crystal	case	method	remark	⁶⁷Zn isotropic hyperfine interaction A_iso [MHz]	⁶⁷Zn anisotropic hyperfine constant b (A∥ = a + 2b) [MHz]
zincite (ZnO)	O-site S, charge +1, spin 1/2, about C1 symmetry, nucleus: Zn with 3 O at 1.95 to 1.96 Å and 1 S at 2.27 Å, 2.27 Å from the atom with the most spin	PBEsol on HSE06 geometries	this charge is never the stable one; not fully relaxed; probably depends on the cell's size; sensitive to the k-mesh; the isotropic part lacks core polarization	-3.74	-0.78